Task: estimate the r²SCAN result for an O atom (bonded to 2 Ga and 1 Zn; 2.92 Å from the defect) at interstitial H (charge -1; as a hydroxyl; nearest metals Ga at 2.4 Å, Zn at 2.6 Å, In at 2.6 Å, Ga at 3.0 Å and Ga at 3.1 Å) in low-density a-InGaZnO$_4$ model with ρ = 4.75 g·cm⁻³ (remark: not checked against measurements; a learned potential made the glass; metals trap two of the electrons, and in HSE06 such forms are almost never as stable as charge +1; includes a lasting rearrangement of the glass; without the cell's charged background, about 0.2 eV higher per unit of positive charge; with the core hole its sign may differ).
Answer: initial-state O 1s binding-energy shift (relative to its element's mean in the defect-free film) 0.44 eV and initial-state O 1s binding-energy shift (relative to the same atom without the defect) 0.79 eV